First-principles data

Q: What does r2SCAN+rVV10//rev-vdW-DF2 give for Si(CH3)3(OC(CH3)(CHC(CH3)(O))) adsorbed on Ru(0001) (remark: the same calculation in rev-vdW-DF2 missed its lab check)?
A: The binding energy to the surface (negative if bound) is -3.04 eV and the formation energy ΔE<sub>f</sub> with respect to gaseous CH<sub>4</sub>, H<sub>2</sub>O, SiH<sub>4</sub> and H<sub>2</sub> is 3.40 eV.

Q: What does rev-vdW-DF2 give for SiFI3 adsorbed on Co/Si-terminated CoSi(100)?
A: The shortest bond between an Si atom of the adsorbate and an Si atom of the surface is 2.50 Å, the shortest I-Co distance (adsorbate I, surface Co) is 2.53 Å, the F–Si bond length in the adsorbate is 1.62 Å and the longest silicon-iodine bond length in the adsorbate is 2.94 Å.

Q: What does RPBE//rev-vdW-DF2 give for cyclo[CH<sub>2</sub>CH<sub>2</sub>CH<sub>2</sub>CH<sub>2</sub>CH<sub>2</sub>CH<sub>2</sub>CH<sub>2</sub>CH] adsorbate on the Si-terminated IrSi(011) facet (axes b < a < c) (remark: the same calculation in rev-vdW-DF2 missed its lab check)?
A: The reaction energy of formation from gaseous CH<sub>4</sub> and gaseous H<sub>2</sub> is 7.21 eV.

Q: What does CCSD(T)//ωB97X-D3(BJ) give for the insertion reaction TiI4 + SiCl2 → Ti(SiCl2I)I3 in the gas phase (remark: the same calculation in ωB97M-V missed its lab check on transition metals' reaction enthalpies; a species has a lower, rearranged form)?
A: The ΔH<sub>rxn</sub> at 298 K is -69.6 kJ/mol.

Task: estimate the ωB97M-V/SMD//B3LYP-D4 result for the aqueous cleavage of the Ge-O bond of Ge(OH)2F-OGe(OH)3 (a cluster model of GeO2) by H2O2 (keeping its O-O bond) (3 further explicit waters, etchant at 1 mol/L, associative path) (remark: this method missed its lab check).
Answer: Gibbs energy change ΔG for forming the prereaction complex from the separated reactants at 25 °C 13.5 kJ/mol, Gibbs free energy of the first transition state (Ge-O bond formation and H transfer) relative to the separated reactants at 25 °C 26.4 kJ/mol, G(first intermediate, adduct) − G(separated reactants) at 25 °C 25.4 kJ/mol, Gibbs free energy of the second transition state (H transfer) relative to the separated reactants at 25 °C 31.3 kJ/mol, Gibbs free energy of the second intermediate (adduct) relative to the separated reactants at 25 °C 30.5 kJ/mol and Gibbs free energy of TS3 (Ge-O bond cleavage) relative to the separated reactants at 25 °C 37.1 kJ/mol

Q: What does harmonic transition-state theory on optB88-vdW//rev-vdW-DF2 give for the reaction CHCHCC* → CHCC* + CH* on Cu(111) (remark: the same calculation in rev-vdW-DF2 missed its lab check on barriers)?
A: The log10(k<sub>f</sub>/s⁻¹) at 200 °C is -7.6, the log10(k<sub>f</sub>/s⁻¹) at 300 °C is -4.0, the log10(k<sub>f</sub>/s⁻¹) at 400 °C is -1.5 and the log₁₀(k_−1/s⁻¹), reverse step, per site with θ = 1 for each reacting adsorbate, T = 300 °C is 9.6.

Q: What does r2SCAN+rVV10 give for the etch step (*O)Si(OH)3 + H2O(g) + NH3(g) → *OH + NH3(g) + Si(OH)4(g) (H2O breaking the last Si-O back bond, with NH3 as the proton's relay; once the site has reacted with 1 H2O) on α-quartz SiO2(0001) with 9.7 geminal silanols per nm² (1.44 nm² cell) (remark: this method missed its lab check on barriers; other bonds change too)?
A: The energy barrier for the back reaction from the adsorbed product complex is 0.39 eV and the max(E<sub>later</sub> − E<sub>earlier</sub>) over all pairs of states on the reaction pathway, desorption included is 2.21 eV.

Task: estimate the r²SCAN result for hexagonal AlN (P6<sub>3</sub>mc) (wurtzite structure, in tension along [10-11], other stresses relaxed).
Answer: separation of the aluminum–nitrogen neighbours most extended by the load at 0% applied tensile strain 1.887 Å, separation of the aluminum–nitrogen neighbours most extended by the load at 1% applied tensile strain 1.895 Å, separation of the aluminum–nitrogen neighbours most extended by the load at 2.5% applied tensile strain 1.907 Å, separation of the aluminum–nitrogen neighbours most extended by the load at 5% applied tensile strain 1.931 Å, separation of the aluminum–nitrogen neighbours most extended by the load at 7.5% applied tensile strain 1.959 Å and separation of the aluminum–nitrogen neighbours most extended by the load at 10% applied tensile strain 1.992 Å

Q: What does HSE06-D3//r2SCAN+rVV10 give for ZnMe2 adsorbed on Si(100)-(2×1), with one H on each dimer atom (coverage 0.85 per nm², intact) (remark: not checked against measurements; at best metastable, as a reacted form is lower in r2SCAN+rVV10)?
A: The ΔE<sub>ads</sub> (negative means binding) is -0.48 eV.

Q: What does ωB97M-V//ωB97X-D3(BJ) give for the gas-phase dissociative electron attachment e⁻ + SnMe3(dmae) → SnMe2(dmae) + CH3⁻ (dmae: 2-dimethylaminoethoxo) (remark: not checked against measurements)?
A: The thermochemical onset at 0 K is 2.77 eV.

Q: What does HSE give for carbon on oxygen's site with extra hydrogen near the interface of amorphous SiO<sub>2</sub> on amorphous InGaZnO<sub>4</sub>, model 2 (1.7 Å into the amorphous SiO2 from interface 1) (remark: one site in one model; the passivant doesn't stay bonded at the defect; includes a wider rearrangement of the stack; an unsure charge correction; not checked against measurements)?
A: The E<sub>b</sub>(H) at E<sub>F</sub> = E<sub>V</sub> of a-InGaZnO<sub>4</sub> (vs. free H atom, E<sub>b</sub> > 0 means bound) is 5.88 eV.

Q: What does harmonic transition-state theory on r2SCAN+rVV10//rev-vdW-DF2 give for the reaction Rh(acac)(cod)* → Rh(CH3C(O)CHC(CH2)O)(cod)* + H* on Rh(111) precovered with 2.5 CH3 per nm² (1.57 nm² cell, acac: acetylacetonate, cod: 1,5-cyclooctadiene) (remark: the same calculation in rev-vdW-DF2 missed its lab check on clean surfaces' barriers; the layer rearranges into a higher form than its reference, and a lower one may exist; the search may have missed a lower arrangement of the layer; the slab's lower magnetic state isn't used; may be too fast, as any rise to the separated fragments isn't counted)?
A: The log10(k<sub>f</sub>/s⁻¹) at 200 °C is 9.6, the log10(k<sub>f</sub>/s⁻¹) at 300 °C is 10.2 and the log10(k<sub>f</sub>/s⁻¹) at 400 °C is 10.6.

Task: estimate the transition-state theory on HSE06-D3(BJ)//r2SCAN+rVV10 result for dicarbonyl(cyclopentadienyl)(ethyl)ruthenium adsorbed on amorphous Al2O3 with 7.2 OH per nm² (1.11 nm² cell, gas at 10 Pa) (remark: not checked against measurements; includes a surface proton's move; one patch of a glass that a learned potential made; the slab has a lower form).
Answer: log10 of the equilibrium site occupancy (fraction of sites) by the intact molecule at 250 °C, neglecting reactions -5.5

Q: What does PBEsol + non-self-consistent spin-orbit coupling on rescaled r2SCAN geometries give for a free-standing 1.17 nm thick (110) film of Ta (Im-3m) (5 atomic layers)?
A: The electronic density of states at the Fermi energy, N(E<sub>F</sub>) is 1.35 states/(eV atom).

Task: estimate the RPBE on PBEsol geometries result for 1/2⟨111⟩ edge dislocation with an S interstitial in cubic Mo (Im-3m) (Burgers vector 1/2⟨111⟩, line along ⟨112⟩, glide plane (110), one defect per 7.7 Å of line) (remark: the same calculation in r2SCAN missed its lab check in other metals).
Answer: defect–dislocation binding energy, positive for attraction 4.40 eV

Q: What does rev-vdW-DF2 give for chain-C6 adsorbed on Si-terminated tetragonal WSi2(112) (chain-C6: a chain of bare carbon atoms)?
A: The shortest C-Si distance (adsorbate C, surface Si) is 1.83 Å, the shortest C-W distance (adsorbate C, surface W) is 2.23 Å and the maximum C-C bond length within the adsorbate is 1.48 Å.

Task: estimate the RPBE//r2SCAN+rVV10 result for the reaction Ga* + 3 F* + 3 SiI4(g) → Ga vacancy + GaI3(g) + 3 SiFI3(g) at a top Ga atom (originally bonded to 3 F and 2 O) on fluorinated β-Ga<sub>2</sub>O<sub>3</sub>(010) with 11.6 F/nm² (1.37 nm² cell) (remark: r2SCAN+rVV10 missed its lab check on which materials etch; the surface is metastable, as it has a lower form).
Answer: net reaction energy per atom removed -0.92 eV

Q: What does r2SCAN+rVV10 give for α-PbO<sub>2</sub>-structured TiO<sub>2</sub> with 2 Ga replacing Ti and 1 vacant O site for every 8 formula units (lowest arrangement found, stress-free) (remark: this method missed its lab check; these methods wrongly put other TiO2 phases below rutile; the α-PbO2-type cell's phonons weren't tested)?
A: The relative phase energy E − E(rutile) is 8.5 meV per formula unit.

Q: What does r²SCAN give for a Zn atom (bonded to 5 O; to 4 O without the defect; 3.53 Å from the defect) at interstitial H (charge -1; as a hydroxyl; nearest metals In at 2.4 Å, In at 2.5 Å, Ga at 2.6 Å, Zn at 2.7 Å and Zn at 2.8 Å) in amorphous In-Ga-Zn oxide (In:Ga:Zn = 3:1:2) (remark: such values missed their lab check; a learned potential made the glass; metals trap two of the electrons, and in HSE06 such forms are almost never as stable as charge +1)?
A: The ⁶⁷Zn quadrupolar coupling constant C_Q is 9.2 MHz and the electric field gradient asymmetry parameter is 0.60.

Q: What does r2SCAN+rVV10 give for an m-HfO<sub>2</sub> (001) slab in vacuum (P21/c, 6 cation layers) (with 1 NH3 taken up on each face per 26 Å² cell) (remark: not checked against measurements; sensitive to the arrangement of H)?
A: The size of the vacuum-level shift from one face to the other is 0.18 eV and the IP − IP_bare (each from the bulk valence band edge and averaged over both faces) is -1.35 eV.

Task: estimate the ωB97M-V/SMD//B3LYP-D4 with 12 explicit outer waters result for [Ce(C<sub>4</sub>H<sub>4</sub>O<sub>6</sub>)(H<sub>2</sub>O)<sub>6</sub>]²⁺(aq) (square antiprismatic, singlet, ligand bound by 1 alcohol O and 1 carboxyl O, protonated at alcohol O and carboxyl O; ligand, in any protonation state: L-tartrate).
Answer: total charge on the outer waters from IAO population analysis 0.61 e

Task: estimate the PBEsol ΔSCF on r2SCAN+rVV10 geometries result for a surface Ti atom (bonded to 8 Si, and to O of the adsorbate; level with the adsorbate-free surface's top heavy atom) beside intact adsorbed H2O on clean (001)-oriented C54 TiSi<sub>2</sub> surface (coverage 0.64 per nm²) (remark: its lab check passed, but had no case like this; the thin slab distorts; the surface is metastable, as it has a lower form).
Answer: ΔE<sub>B</sub>(Ti 2p3/2) relative to the substrate line 0.61 eV

Q: What does a collision-limit estimate on r2SCAN-D4//PBE0-D3(BJ) give for the gas-phase reaction Mg(triaz)2 → Mg(triaz) + triaz (triaz: 1,3-diisopropyltriazenido) (remark: not checked against measurements)?
A: The upper-limit estimate of log10(k<sub>∞</sub> / s⁻¹) at T = 200 °C is -22.5, the upper-limit estimate of log10(k<sub>∞</sub> / s⁻¹) at T = 300 °C is -14.8 and the upper-limit estimate of log10(k<sub>∞</sub> / s⁻¹) at T = 400 °C is -9.4.

Task: estimate the TASK result for an H interstitial near the SiO<sub>2</sub>/GaN(1-100) interface (5.7 Å into the GaN from interface 1, bonded to 1 Ga + 1 N at charge +1, bonded to 3 Ga at charge -1) (remark: one site in one model; a metastable level in HSE06; the H stays a proton, with its electrons on the stack's own atoms; the same calculation in HSE06 missed its lab check).
Answer: E(+1/0) − E<sub>V</sub>, with E<sub>V</sub> of GaN 3.04 eV and E(0/-1) − E<sub>V</sub>, with E<sub>V</sub> of GaN 1.65 eV

Task: estimate the r2SCAN+rVV10 result for phenol adsorbed on hydroxylated monoclinic ZrO2(-111), with 4.5 bridging OH per nm² (coverage 0.75 per nm², reacted: split into C6H5O (on Zr) and H (on O), 1 O-H bond opened) (remark: not checked against measurements; other products may be lower).
Answer: ΔE<sub>ads</sub>, reactive, from the gas phase (exothermic < 0) -1.87 eV

Task: estimate the optB88-vdW//r2SCAN+rVV10 result for the reaction Hf(NMe2)4 → C8H23HfN4* + H* (by C-H scission; Hf(NMe2)4 = tetrakis(dimethylamido)hafnium) at a full inhibitor layer of ethanol (bound by EtOH → C2H5O* + ½ H2; 6.7 per nm²), less one molecule per cell, on bare W(110) (1.48 nm² cell) (remark: not checked against measurements; the reference layer relaxed to a lower form).
Answer: energy of the transition state with respect to the separated reactants 0.61 eV, increase in TS energy caused by the inhibitor, relative to the uninhibited surface, each at its best site 3.53 eV and reaction energy with the products still adsorbed, referenced to the separated reactants 0.58 eV

Q: What does ωB97M-V/SMD//B3LYP-D4 give for H<sub>3</sub>PO<sub>4</sub>-mediated Si–O bond hydrolysis in Si(OH)<sub>3</sub>–OSiH<sub>3</sub> (SiO<sub>2</sub> cluster model) in water (3 further explicit waters, etchant at 1 mol/L, associative path) (remark: this method missed its lab check)?
A: The Gibbs energy change ΔG for forming the prereaction complex from the separated reactants at 25 °C is 13.6 kJ/mol, the free energy of the Si–O bond-forming transition state TS1 relative to the isolated reactants at 25 °C is 61.9 kJ/mol, the G(first intermediate, adduct) − G(separated reactants) at 25 °C is 61.8 kJ/mol, the Gibbs free energy of the second transition state (H transfer) relative to the separated reactants at 25 °C is 75.5 kJ/mol, the Gibbs free energy of the second intermediate (adduct) relative to the separated reactants at 25 °C is 75.0 kJ/mol and the Gibbs energy ΔG at 25 °C of the third intermediate (an adduct) referenced to infinitely separated reactants is 84.5 kJ/mol.

Task: estimate the RPBE on rescaled r2SCAN geometries result for a freestanding nanowire (growth direction [111], diameter 0.42 nm) of cubic PtAl (P2<sub>1</sub>3) (8 atoms per repeat, as Al4Pt4, 300 K, current along the wire) (remark: not checked against measurements; partly reconstructed from the ideal cut).
Answer: ballistic electrical conductance for a chemical potential shift of -0.2 eV 0.575 G₀, ballistic electrical conductance for a chemical potential shift of -0.1 eV 0.0277 G₀, ballistic electrical conductance for a chemical potential shift of +0.1 eV 0.0053 G₀ and ballistic electrical conductance for a chemical potential shift of +0.2 eV 0.185 G₀

Q: What does r²SCAN give for InGaZnO<sub>4</sub> (space group R3m) doped with 3.1×10²¹ cm⁻³ Si on 25% of the Ga sites (crystal with Ga and Zn in separate layers, periodic array of neutral dopants, at the undoped r2SCAN lattice, no spin-orbit coupling) (remark: the same calculation in HSE06 missed its lab check)?
A: The m*<sub>opt</sub> (electrons) is 0.696 m₀ and the bare plasma frequency ω<sub>p</sub> is 2.46 eV.

Task: estimate the rev-vdW-DF2 result for the (CH<sub>3</sub>)<sub>3</sub>CN adlayer on the N-terminated ε-TaN(10-11) surface (1.96 nm² cell).
Answer: work function Φ at 3.6 nm⁻² 3.35 eV and Bader net charge per adsorbed species (mean) at 3.6/nm² -0.97 e

Q: What does CCSD(T)//ωB97X-D3(BJ) give for F atom loss from gaseous AsF<sub>5</sub> to form AsF<sub>4</sub> (remark: not checked against measurements)?
A: The bond dissociation energy at 0 K is 4.56 eV.

Task: estimate the LDA result for wurtzite AlN alloyed with Ca and Ge at 12.5% and 12.5% of the cation sites, respectively (stress-free, one quasi-random Al36Ca6Ge6N48 cell) (remark: the same calculation in r2SCAN+rVV10 missed its lab check).
Answer: ε<sub>∞</sub>,⊥ 4.90 and electronic dielectric constant along [0001] 5.05